Formula  Symmetry  Case  Method  Remark  Result
Hf3AlCN  P-3m1  neutral Hf vacancy (next to 6 C), 48-atom cell  HSE06  -  D(E) averaged from about 0.4 eV below to about 0.4 eV above EF 0.285 states/eV per atom
BaHg2  Imma, #74  Zn on the Hg site, 1-in-16 replacement  LDA  doubtful: it includes the strain energy of another functional's geometry  energy of substitution 0.48 eV
CuFe5Ni6  Cmmm, #65  -  EAM (force field)  -  Voigt–Reuss–Hill shear modulus 56.20 GPa; Hill-averaged Young's modulus 148.6 GPa; isotropic Poisson ratio (VRH) 0.322; aggregate compressional wave velocity VP 5.025 km s⁻¹; speed of sound (shear waves, polycrystal) 2.576 km s⁻¹; elastic Debye temperature θD 382.2 K
L12 Ir3Ta  Pm-3m, #221  Pd on the Ir site, 1-in-24 replacement  HSE06  doubtful: it includes the strain energy of another functional's geometry  energy of substitution 0.80 eV
Ca3RhGa3Ge2  P-62m  (10-10) surface, 5.9 Å film  r2SCAN  -  D(E) averaged from about 0.2 eV below to about 0.2 eV above EF 0.937 states/eV per atom
LaPt2SiZn  P4/nmm, #129  -  HSE06  -  calculated energy gap 0.00 eV
Co4Pt3  I4/mmm, #139  -  MACE-MPA-0 (machine-learned potential)  -  lowest zone-centre optic mode frequency (negative when imaginary) 61.62 cm-1
(010)-oriented FeGeYb surface  C2/m, #12  film 8.2 angstroms in thickness  PBEsol  -  calculated energy gap 0.00 eV